DFT results

tungsten (110) surface with a half-monolayer (2×1) oxygen overlayer in threefold hollow sites, after adsorption of 3.5 fluorine atoms per square nanometer, surface unit cell of 1.13 nm² by RPBE//r²SCAN+rVV10 (remark: r2SCAN+rVV10 missed its lab check on level shifts) → electron work function 5.19 eV, ΔWF vs. unmodified surface 0.34 eV
COD overlayer on Ir(100), 1.86 nm² cell, cod: 1,5-cyclooctadiene by rev-vdW-DF2 (remark: at best metastable in rev-vdW-DF2) → work function of the adsorbate-covered surface at 2.1 per nm² 4.08 eV, average Bader charge per adsorbate at a coverage of 2.1 nm⁻² -0.23 e
Rh(111) slab, initially bare, with O surface coverage of 1.3 atoms per square nanometre, surface unit cell of 0.75 nm² by r²SCAN+rVV10 (remark: its electronic state is in doubt; r2SCAN+rVV10's magnetism here may be an artefact; this method missed its lab check on level shifts) → electron work function 5.42 eV, ΔWF vs. unmodified surface 0.18 eV
initially clean NiSi(010) (Pnma setting, b the shortest axis) after adsorption of 21.3 F/nm², surface unit cell of 1.13 nm² by RPBE//r²SCAN+rVV10 (remark: a rebuilt layer, which a real surface needn't reach; the starting surface has a lower form) → electron work function 5.44 eV, ΔWF vs. unmodified surface 0.89 eV
Co (P63/mmc, hexagonal), substrate-free layer, 1.19 nm thick, parallel to the (0001) plane, slab of 6 atomic layers, ordered F adlayer (9.6 atoms/nm²) on the top surface by RPBE on rescaled PBEsol geometries (remark: this method missed its lab check on elements' work functions) → average work function of the top and bottom surfaces 5.33 eV
OsAl (Pm-3m, cubic), substrate-free layer, 1.91 nm thick, parallel to the (110) plane, 9-atomic-layer-thick film by RPBE on rescaled r²SCAN geometries (remark: this method missed its lab check on elements' work functions) → Φ 4.74 eV
restructured C54 TiSi2(001) with 3.8 Br nm⁻² adsorbed on the initially bare surface, surface unit cell of 1.57 nm² by RPBE//r²SCAN+rVV10 (remark: a rebuilt layer, which a real surface needn't reach) → electron work function 4.97 eV, ΔWF vs. unmodified surface 0.67 eV